First-principles data

When BaSrHfTiO6 (Pmmm) is calculated with LAK (remark: doubtful: it includes the strain energy of another functional's geometry), the enthalpy of mixing ΔH_mix from the P4/mmm end members BaSrTi2O6 and BaSrHf2O6 is 9.037 meV per atom.